EAM (force field) gives the Ti-Co-Al compound TiCoAl$_{2}$ [R3m] (remark: doubtful: it relaxed to a cell whose proportions differ from the given one's by over 8%) a frequency of the lowest Γ-point optical mode (negative values denote imaginary frequencies) of 93.78 cm-1.
rVV10 predicts that LaH$_{2}$Cl [R$\bar{3}$m] has a frequency of the lowest Γ-point optical mode (negative values denote imaginary frequencies) of 49.51 cm-1.
MACE-MPA-0+D3(BJ) (machine-learned potential) gives HgAsP [R3m] a frequency of the lowest Γ-point optical mode (negative values denote imaginary frequencies) of 17.12 cm-1.
DFT (PBEsol) gives La$_{2}$YO$_{3}$ (lanthanum yttrium oxide) [P$\bar{3}$m1] a frequency of the lowest Γ-point optical mode (negative values denote imaginary frequencies) of 106.2 cm-1.
DFT (PBEsol) predicts that BaCu2Si [Pmmn] has a frequency of the lowest Γ-point optical mode (negative values denote imaginary frequencies) of 51.31 cm-1.
DFT (PBEsol) gives ZrPtSi$_{2}$ (zirconium platinum silicide) [Cmcm] a frequency of the lowest Γ-point optical mode (negative values denote imaginary frequencies) of 86.07 cm-1.
DFT (PBEsol) predicts that the Ba-Ca-Zn compound BaCaZn [I4mm] has a frequency of the lowest Γ-point optical mode (negative values denote imaginary frequencies) of 77.88 cm-1.
DFT (PBEsol) gives InSnSb (indium tin antimonide) [P3m1] a frequency of the lowest Γ-point optical mode (negative values denote imaginary frequencies) of 85.05 cm-1.
MACE-MPA-0 (machine-learned potential) gives NiZrGeAs [P4/nmm] a frequency of the lowest Γ-point optical mode (negative values denote imaginary frequencies) of 106.1 cm-1.
DFT (PBEsol) predicts that the Ba-Rh-Pd-Ga compound Ba$_{2}$RhPdGa [P4/nmm] has a frequency of the lowest Γ-point optical mode (negative values denote imaginary frequencies) of 19.49 cm-1.
DFT (PBEsol) gives CuAu2Te4 [C2/m] a frequency of the lowest Γ-point optical mode (negative values denote imaginary frequencies) of 32.37 cm-1.
MACE-MPA-0 (machine-learned potential) predicts that the Y-Pd-Au compound YPd$_{3}$Au$_{4}$ [I4/mmm] has a frequency of the lowest Γ-point optical mode (negative values denote imaginary frequencies) of 61.54 cm-1.